Relaxed structures from a DFT study of the reaction CoCp2 → Co(C5H5)* + C5H5* (dissociative adsorption) on bare Si(100), with buckled dimers (p(2×2))

They can include metastable forms and reference structures, such as a clean host or a free molecule. Learned potentials proposed many of the starting structures, and made any amorphous part.

A slab (C10CoH26Si56, net moment 1 μB), relaxed in r2SCAN+rVV10 with the first 32 atoms held:
93
Lattice="10.8715 0 0 0 10.8715 0 0 0 27.5" pbc="T T F"
H 0.814 0.797 6.007
H 6.227 0.815 6
H 1.92 1.904 6.007
H 7.338 1.927 6
H 3.515 3.532 6.007
H 8.969 3.509 6
H 4.622 4.638 6.007
H 10.08 4.62 6
H 6.25 6.233 6.007
H 0.791 6.251 6
H 7.356 7.339 6.007
H 1.903 7.362 6
H 3.533 8.945 6
H 8.951 8.968 6.007
H 4.644 10.056 6
H 10.057 10.074 6.007
Si 0 0 6.928
Si 5.436 0 6.928
Si 2.718 2.718 6.928
Si 8.154 2.718 6.928
Si 0 5.436 6.928
Si 5.436 5.436 6.928
Si 2.718 8.154 6.928
Si 8.154 8.154 6.928
Si 4.077 1.359 8.287
Si 9.513 1.359 8.287
Si 1.359 4.077 8.287
Si 6.795 4.077 8.287
Si 4.077 6.795 8.287
Si 9.513 6.795 8.287
Si 1.359 9.513 8.287
Si 6.795 9.513 8.287
Si 8.144 0.006 9.649
Si 5.477 2.679 9.642
Si 10.824 2.768 9.639
Si 2.705 5.447 9.645
Si 8.17 5.421 9.643
Si 0.035 8.113 9.647
Si 5.397 8.195 9.64
Si 2.728 10.862 9.644
Si 1.334 1.385 10.894
Si 4.099 4.065 10.909
Si 6.782 6.814 10.897
Si 9.517 9.479 10.926
Si 6.82 1.349 11.09
Si 9.497 4.096 11.106
Si 1.369 6.771 11.093
Si 4.062 9.531 11.09
Si 10.868 0.007 12.221
Si 2.715 2.718 12.226
Si 5.468 5.419 12.218
Si 8.167 8.11 12.256
Si 5.44 0.008 12.486
Si 8.151 2.718 12.511
Si 0.003 5.439 12.519
Si 2.716 8.152 12.485
Si 4.078 1.503 13.749
Si 6.68 4.12 13.749
Si 4.202 6.758 13.715
Si 6.817 9.396 13.737
Si 1.223 9.525 13.738
Si 9.669 1.367 13.763
Si 1.355 3.921 13.769
Si 9.478 6.892 13.79
Si 2.019 0.71 14.492
Si 3.43 4.695 14.48
Si 8.882 10.171 14.481
Si 7.644 5.923 14.926
Si 5.975 7.601 15.043
Si 0.441 2.276 15.231
Si 5.024 3.149 15.173
Si 10.442 8.596 15.159
H 4.07 9.611 15.458
C 4.186 9.309 16.488
H 2.715 7.622 16.683
C 7.674 5.664 16.837
H 7.931 4.609 17.014
C 3.437 8.277 17.147
Co 5.553 7.951 17.228
H 9.658 6.682 17.278
H 5.676 10.792 17.259
H 5.526 5.266 17.447
C 6.338 5.982 17.489
C 8.613 6.583 17.537
C 5.014 9.961 17.454
C 7.974 7.274 18.508
C 3.853 8.256 18.487
C 6.577 6.854 18.576
C 4.829 9.293 18.682
H 3.52 7.557 19.239
H 8.425 8.009 19.161
H 6.001 6.888 19.491
H 5.333 9.519 19.609

A slab (C10CoH26Si56, net moment 1 μB), relaxed in r2SCAN+rVV10 with the first 32 atoms held:
93
Lattice="10.8715 0 0 0 10.8715 0 0 0 27.5" pbc="T T F"
H 0.814 0.797 6.007
H 6.227 0.815 6
H 1.92 1.904 6.007
H 7.338 1.927 6
H 3.515 3.532 6.007
H 8.969 3.509 6
H 4.622 4.638 6.007
H 10.08 4.62 6
H 6.25 6.233 6.007
H 0.791 6.251 6
H 7.356 7.339 6.007
H 1.903 7.362 6
H 3.533 8.945 6
H 8.951 8.968 6.007
H 4.644 10.056 6
H 10.057 10.074 6.007
Si 0 0 6.928
Si 5.436 0 6.928
Si 2.718 2.718 6.928
Si 8.154 2.718 6.928
Si 0 5.436 6.928
Si 5.436 5.436 6.928
Si 2.718 8.154 6.928
Si 8.154 8.154 6.928
Si 4.077 1.359 8.287
Si 9.513 1.359 8.287
Si 1.359 4.077 8.287
Si 6.795 4.077 8.287
Si 4.077 6.795 8.287
Si 9.513 6.795 8.287
Si 1.359 9.513 8.287
Si 6.795 9.513 8.287
Si 8.146 0.009 9.645
Si 5.476 2.678 9.639
Si 10.837 2.76 9.642
Si 8.163 5.428 9.645
Si 2.7 5.454 9.647
Si 0.047 8.108 9.645
Si 5.393 8.188 9.641
Si 2.727 10.858 9.646
Si 1.351 1.385 10.914
Si 4.095 4.063 10.897
Si 6.766 6.806 10.915
Si 9.539 9.492 10.905
Si 6.811 1.341 11.088
Si 9.51 4.109 11.085
Si 1.373 6.78 11.114
Si 4.043 9.507 11.089
Si -0.001 0.009 12.235
Si 2.703 2.757 12.229
Si 5.392 5.461 12.236
Si 8.147 8.16 12.228
Si 8.173 2.725 12.468
Si 0.005 5.43 12.526
Si 2.721 8.141 12.537
Si 5.429 10.846 12.465
Si 4.034 1.436 13.699
Si 6.709 4.123 13.699
Si 6.77 9.364 13.748
Si 9.662 1.39 13.751
Si 1.431 3.979 13.775
Si 4.165 6.713 13.8
Si 9.507 6.958 13.765
Si 1.201 9.516 13.777
Si 1.962 0.722 14.501
Si 7.436 6.188 14.495
Si 8.81 10.22 14.455
Si 4.876 3.273 14.897
Si 3.197 4.93 15.048
Si 0.431 2.332 15.192
Si 5.835 7.72 15.189
Si 10.362 8.663 15.192
H 0.794 6.181 15.806
H 2.814 7.845 16.52
C 5.199 3.047 16.767
C 1.289 6.202 16.764
H 6.25 2.754 16.902
H 4.15 1.048 17.041
C 2.337 7.115 17.156
Co 2.921 5.09 17.313
C 4.268 2.065 17.392
C 4.901 4.33 17.524
H 5.61 5.149 17.533
H 0.178 4.647 17.913
C 0.926 5.423 17.894
C 3.602 2.629 18.423
C 2.641 6.855 18.498
C 4.04 4.013 18.597
H 2.861 2.14 19.041
C 1.781 5.8 18.953
H 3.419 7.333 19.075
H 4.016 4.522 19.55
H 1.78 5.371 19.942

A slab (C10CoH26Si56, net moment 1 μB), relaxed in r2SCAN+rVV10 with the first 32 atoms held:
93
Lattice="10.8715 0 0 0 10.8715 0 0 0 27.5" pbc="T T F"
H 0.814 0.797 6.007
H 6.227 0.815 6
H 1.92 1.904 6.007
H 7.338 1.927 6
H 3.515 3.532 6.007
H 8.969 3.509 6
H 4.622 4.638 6.007
H 10.08 4.62 6
H 6.25 6.233 6.007
H 0.791 6.251 6
H 7.356 7.339 6.007
H 1.903 7.362 6
H 3.533 8.945 6
H 8.951 8.968 6.007
H 4.644 10.056 6
H 10.057 10.074 6.007
Si 0 0 6.928
Si 5.436 0 6.928
Si 2.718 2.718 6.928
Si 8.154 2.718 6.928
Si 0 5.436 6.928
Si 5.436 5.436 6.928
Si 2.718 8.154 6.928
Si 8.154 8.154 6.928
Si 4.077 1.359 8.287
Si 9.513 1.359 8.287
Si 1.359 4.077 8.287
Si 6.795 4.077 8.287
Si 4.077 6.795 8.287
Si 9.513 6.795 8.287
Si 1.359 9.513 8.287
Si 6.795 9.513 8.287
Si 8.148 0.015 9.65
Si 5.473 2.691 9.647
Si 10.822 2.768 9.641
Si 2.703 5.442 9.65
Si 8.173 5.417 9.646
Si 0.027 8.116 9.647
Si 5.399 8.19 9.635
Si 2.73 10.859 9.637
Si 1.335 1.383 10.885
Si 4.095 4.069 10.933
Si 6.783 6.806 10.894
Si 9.521 9.494 10.933
Si 6.847 1.385 11.086
Si 9.497 4.092 11.119
Si 1.333 6.742 11.086
Si 4.065 9.524 11.076
Si 0.027 0 12.223
Si 2.718 2.691 12.224
Si 5.485 5.416 12.238
Si 8.173 8.104 12.238
Si 5.461 0.04 12.427
Si 2.678 8.128 12.427
Si 8.165 2.751 12.564
Si 10.838 5.424 12.564
Si 4.054 1.467 13.683
Si 4.158 6.768 13.661
Si 6.821 9.431 13.662
Si 1.252 9.535 13.682
Si 9.678 1.327 13.788
Si 1.391 3.911 13.788
Si 6.69 4.166 13.837
Si 9.423 6.899 13.837
Si 3.466 4.691 14.467
Si 8.899 10.124 14.466
H 4.083 9.513 14.849
Si 2.493 0.225 14.913
Si 0.725 1.994 15.023
Si 7.521 6.069 15.006
Si 5.853 7.736 14.959
Si 5.004 3.102 15.131
Si 10.488 8.585 15.131
C 3.768 9.823 15.857
H 5.674 0.106 16.382
H 2.615 7.911 16.368
C 3.35 8.64 16.684
C 4.945 10.239 16.692
C 7.337 6.255 16.92
H 5.234 5.306 17.115
Co 5.405 8.184 17.149
H 8.28 8.361 17.109
C 5.884 6.126 17.397
C 7.463 7.71 17.393
H 8.002 5.594 17.501
C 3.697 8.875 18.033
C 4.705 9.886 18.038
C 5.748 6.837 18.619
C 6.754 7.846 18.617
H 3.293 8.367 18.896
H 5.208 10.287 18.905
H 5.002 6.671 19.381
H 6.92 8.595 19.377

A slab (C10CoH26Si56, net moment 1 μB), relaxed in r2SCAN+rVV10 with the first 32 atoms held:
93
Lattice="10.8715 0 0 0 10.8715 0 0 0 27.5" pbc="T T F"
H 0.814 0.798 6.007
H 6.227 0.815 6
H 1.92 1.904 6.007
H 7.338 1.927 6
H 3.515 3.532 6.007
H 8.969 3.509 6
H 4.622 4.638 6.007
H 10.08 4.62 6
H 6.25 6.233 6.007
H 0.791 6.251 6
H 7.356 7.339 6.007
H 1.903 7.362 6
H 3.533 8.945 6
H 8.951 8.968 6.007
H 4.644 10.056 6
H 10.057 10.074 6.007
Si 0 0 6.928
Si 5.436 0 6.928
Si 2.718 2.718 6.928
Si 8.154 2.718 6.928
Si 0 5.436 6.928
Si 5.436 5.436 6.928
Si 2.718 8.154 6.928
Si 8.154 8.154 6.928
Si 4.077 1.359 8.287
Si 9.513 1.359 8.287
Si 1.359 4.077 8.287
Si 6.795 4.077 8.287
Si 4.077 6.795 8.287
Si 9.513 6.795 8.287
Si 1.359 9.513 8.287
Si 6.795 9.513 8.287
Si 8.144 0.009 9.647
Si 5.477 2.681 9.646
Si 10.825 2.765 9.638
Si 2.707 5.446 9.645
Si 8.168 5.422 9.645
Si 0.037 8.113 9.646
Si 5.397 8.194 9.639
Si 2.728 10.862 9.641
Si 1.337 1.383 10.893
Si 4.096 4.065 10.917
Si 6.777 6.814 10.902
Si 9.525 9.491 10.921
Si 6.821 1.347 11.093
Si 9.497 4.094 11.102
Si 1.371 6.77 11.093
Si 4.061 9.529 11.087
Si 0.003 0.011 12.225
Si 2.711 2.715 12.225
Si 5.469 5.42 12.232
Si 8.172 8.116 12.24
Si 5.43 0.009 12.484
Si 8.153 2.719 12.511
Si 0.001 5.436 12.512
Si 2.71 8.16 12.485
Si 4.073 1.5 13.75
Si 4.172 6.754 13.728
Si 6.836 9.419 13.728
Si 1.219 9.521 13.747
Si 9.674 1.372 13.762
Si 1.351 3.917 13.762
Si 6.69 4.125 13.751
Si 9.468 6.893 13.763
Si 2.02 0.701 14.498
Si 3.423 4.687 14.484
Si 8.9 10.173 14.484
Si 6.032 7.562 14.905
Si 7.719 5.863 14.968
Si 0.446 2.274 15.23
Si 5.022 3.15 15.159
Si 10.436 8.578 15.154
H 8.738 4.418 16.719
C 8.155 5.341 16.806
H 9.883 6.689 17.484
H 6.243 4.386 17.638
C 8.853 6.393 17.631
C 6.959 5.194 17.716
C 6.673 6.45 18.332
C 7.882 7.215 18.28
H 8.042 8.197 18.7
H 5.747 6.746 18.802
Co 8.129 5.554 19.305
H 10.416 3.951 19.499
H 8.001 2.807 19.809
C 9.589 4.35 20.067
C 8.319 3.747 20.234
C 9.561 5.611 20.751
H 10.368 6.327 20.782
C 7.51 4.623 21.031
H 6.482 4.45 21.308
C 8.289 5.759 21.371
H 7.96 6.608 21.949

A slab (C10CoH26Si56, net moment 1 μB), relaxed in r2SCAN+rVV10 with the first 32 atoms held:
93
Lattice="10.8715 0 0 0 10.8715 0 0 0 27.5" pbc="T T F"
H 0.814 0.797 6.007
H 6.227 0.815 6
H 1.92 1.904 6.007
H 7.338 1.927 6
H 3.515 3.532 6.007
H 8.969 3.509 6
H 4.622 4.638 6.007
H 10.08 4.62 6
H 6.25 6.233 6.007
H 0.791 6.251 6
H 7.356 7.339 6.007
H 1.903 7.362 6
H 3.533 8.945 6
H 8.951 8.968 6.007
H 4.644 10.056 6
H 10.057 10.074 6.007
Si 0 0 6.928
Si 5.436 0 6.928
Si 2.718 2.718 6.928
Si 8.154 2.718 6.928
Si 0 5.436 6.928
Si 5.436 5.436 6.928
Si 2.718 8.154 6.928
Si 8.154 8.154 6.928
Si 4.077 1.359 8.287
Si 9.513 1.359 8.287
Si 1.359 4.077 8.287
Si 6.795 4.077 8.287
Si 4.077 6.795 8.287
Si 9.513 6.795 8.287
Si 1.359 9.513 8.287
Si 6.795 9.513 8.287
Si 2.723 0.005 9.639
Si 8.143 0.003 9.644
Si 5.481 2.675 9.642
Si 10.834 2.765 9.645
Si 2.707 5.443 9.642
Si 0.016 8.118 9.642
Si 5.404 8.185 9.642
Si 8.176 5.42 9.653
Si 1.346 1.396 10.917
Si 4.094 4.051 10.906
Si 6.774 6.795 10.919
Si 9.5 9.481 10.937
Si 6.83 1.34 11.089
Si 9.521 4.099 11.116
Si 1.345 6.768 11.066
Si 4.065 9.545 11.062
Si 10.861 0.012 12.219
Si 5.476 5.369 12.231
Si 2.724 2.729 12.257
Si 8.152 8.103 12.279
Si 2.662 8.195 12.406
Si 5.43 0.008 12.48
Si 8.169 2.715 12.5
Si 0.034 5.436 12.548
Si 4.109 6.767 13.57
Si 1.214 9.534 13.72
Si 9.691 1.384 13.762
Si 4.132 1.528 13.757
Si 1.465 3.98 13.81
Si 6.684 4.068 13.75
Si 9.491 6.894 13.802
Si 6.805 9.425 13.771
Si 2.082 0.701 14.446
Si 8.889 10.192 14.504
Si 3.493 4.79 14.755
Si 5.964 7.488 14.787
Si 7.698 5.844 14.916
Si 0.531 2.255 15.17
Si 10.433 8.615 15.151
Si 5.109 3.098 15.253
Co 4.196 6.626 15.916
H 2.706 9.066 16.406
H 9.036 3.45 16.459
H 1.403 6.736 16.563
C 7.901 5.385 16.785
C 9.044 4.456 16.855
C 2.392 6.935 16.949
C 3.075 8.165 16.872
H 6.922 4.967 17.043
C 10.078 5.083 17.478
C 8.358 6.586 17.516
C 4.359 7.996 17.479
H 0.187 4.658 17.645
C 3.242 5.989 17.627
H 5.105 8.766 17.601
H 7.762 7.477 17.663
H 2.99 4.969 17.871
C 9.652 6.4 17.89
C 4.449 6.657 17.967
H 10.276 7.126 18.393
H 5.296 6.226 18.478

A slab (C10CoH26Si56, net moment 1 μB), relaxed in r2SCAN+rVV10 with the first 32 atoms held:
93
Lattice="10.8715 0 0 0 10.8715 0 0 0 27.5" pbc="T T F"
H 0.814 0.797 6.007
H 6.227 0.815 6
H 1.92 1.904 6.007
H 7.338 1.927 6
H 3.515 3.532 6.007
H 8.969 3.509 6
H 4.622 4.638 6.007
H 10.08 4.62 6
H 6.25 6.233 6.007
H 0.791 6.251 6
H 7.356 7.339 6.007
H 1.903 7.362 6
H 3.533 8.945 6
H 8.951 8.968 6.007
H 4.644 10.056 6
H 10.057 10.074 6.007
Si 0 0 6.928
Si 5.436 0 6.928
Si 2.718 2.718 6.928
Si 8.154 2.718 6.928
Si 0 5.436 6.928
Si 5.436 5.436 6.928
Si 2.718 8.154 6.928
Si 8.154 8.154 6.928
Si 4.077 1.359 8.287
Si 9.513 1.359 8.287
Si 1.359 4.077 8.287
Si 6.795 4.077 8.287
Si 4.077 6.795 8.287
Si 9.513 6.795 8.287
Si 1.359 9.513 8.287
Si 6.795 9.513 8.287
Si 2.725 0.012 9.641
Si 8.136 0.009 9.635
Si 10.854 2.748 9.646
Si 2.715 5.443 9.644
Si 0.009 8.122 9.633
Si 5.404 8.177 9.636
Si 5.463 2.692 9.656
Si 8.176 5.418 9.659
Si 6.771 6.796 10.928
Si 9.499 9.497 10.921
Si 1.37 1.402 10.951
Si 4.107 4.09 10.953
Si 1.345 6.773 11.041
Si 4.064 9.533 11.044
Si 6.805 1.327 11.077
Si 9.541 4.085 11.098
Si 0.012 10.856 12.216
Si 2.751 2.75 12.298
Si 5.467 5.433 12.309
Si 8.155 8.117 12.256
Si 8.173 2.692 12.449
Si 2.651 8.198 12.38
Si 0.05 5.433 12.52
Si 5.453 10.818 12.478
Si 4.032 6.801 13.634
Si 9.593 1.289 13.718
Si 4.062 1.386 13.723
Si 6.789 4.091 13.733
Si 9.496 6.886 13.734
Si 1.199 9.512 13.717
Si 1.536 4.084 13.843
Si 6.762 9.326 13.808
Si 8.859 10.08 14.491
Si 2.201 0.47 14.764
Si 0.624 2.132 14.783
Si 5.005 3.155 14.9
Si 7.772 5.844 14.923
Si 5.946 7.374 14.886
Si 3.464 4.941 14.958
Si 10.445 8.537 15.148
Co 4.059 6.866 15.919
H 10.345 4.728 16.333
H 2.062 8.924 16.48
C 9.355 4.476 16.69
C 8.23 5.436 16.762
C 2.769 8.236 16.915
H 4.636 9.441 17.022
H 9.507 2.352 17.146
C 8.919 3.26 17.115
H 1.541 6.404 17.205
H 8.454 6.412 17.205
C 4.129 8.504 17.195
C 2.497 6.899 17.29
C 7.125 4.654 17.357
C 7.541 3.37 17.527
H 6.137 5.045 17.544
C 4.705 7.329 17.8
H 6.937 2.553 17.895
C 3.696 6.336 17.855
H 5.715 7.238 18.17
H 3.796 5.344 18.268

A slab (C10CoH26Si56, net moment 1 μB), relaxed in r2SCAN+rVV10 with the first 32 atoms held:
93
Lattice="10.8715 0 0 0 10.8715 0 0 0 27.5" pbc="T T F"
H 0.814 0.798 6.007
H 6.227 0.815 6
H 1.92 1.904 6.007
H 7.338 1.927 6
H 3.515 3.532 6.007
H 8.969 3.509 6
H 4.622 4.638 6.007
H 10.08 4.62 6
H 6.25 6.233 6.007
H 0.791 6.251 6
H 7.356 7.339 6.007
H 1.903 7.362 6
H 3.533 8.945 6
H 8.951 8.968 6.007
H 4.644 10.056 6
H 10.057 10.074 6.007
Si 0 0 6.928
Si 5.436 0 6.928
Si 2.718 2.718 6.928
Si 8.154 2.718 6.928
Si 0 5.436 6.928
Si 5.436 5.436 6.928
Si 2.718 8.154 6.928
Si 8.154 8.154 6.928
Si 4.077 1.359 8.287
Si 9.513 1.359 8.287
Si 1.359 4.077 8.287
Si 6.795 4.077 8.287
Si 4.077 6.795 8.287
Si 9.513 6.795 8.287
Si 1.359 9.513 8.287
Si 6.795 9.513 8.287
Si 8.15 0.01 9.647
Si 10.851 2.747 9.638
Si 2.705 5.445 9.638
Si 8.144 5.429 9.635
Si 0.033 8.144 9.64
Si 5.396 8.183 9.641
Si 5.473 2.68 9.653
Si 2.732 10.855 9.656
Si 1.354 1.376 10.937
Si 4.072 4.049 10.921
Si 6.752 6.793 10.928
Si 9.533 9.515 10.945
Si 9.489 4.09 11.036
Si 6.832 1.341 11.093
Si 1.382 6.812 11.051
Si 4.061 9.499 11.096
Si 8.136 8.148 12.236
Si 0.031 0.008 12.29
Si 2.721 2.711 12.281
Si 5.394 5.423 12.258
Si 10.811 5.502 12.378
Si 8.22 2.706 12.481
Si 2.734 8.108 12.519
Si 5.467 10.835 12.467
Si 1.335 4.111 13.617
Si 4.052 1.383 13.703
Si 6.754 4.097 13.693
Si 9.501 6.936 13.748
Si 9.694 1.397 13.84
Si 4.172 6.704 13.826
Si 6.8 9.357 13.767
Si 1.254 9.492 13.751
Si 7.449 6.152 14.51
Si 8.87 10.18 14.476
Si 2.267 0.413 14.839
Si 3.223 4.771 14.821
Si 0.784 2.23 14.94
Si 4.971 3.188 14.886
Si 10.423 8.605 15.149
Si 5.859 7.704 15.222
Co 1.378 4.138 15.9
H 6.341 0.747 16.259
C 6.487 1.76 16.611
H 9.894 5.646 16.633
C 5.408 2.762 16.728
H 1.393 6.881 16.744
H 8.63 1.864 16.946
C 7.66 2.343 16.979
C 10.812 5.217 17.004
H 4.45 2.445 17.15
C 1.192 5.867 17.054
C 6.067 3.95 17.297
C 7.401 3.697 17.407
C 0.117 3.893 17.504
H 5.571 4.881 17.529
H 10.215 3.154 17.624
C 2.152 4.949 17.615
H 8.145 4.397 17.76
H 3.182 5.178 17.838
C 1.485 3.731 17.903
H 1.917 2.85 18.351
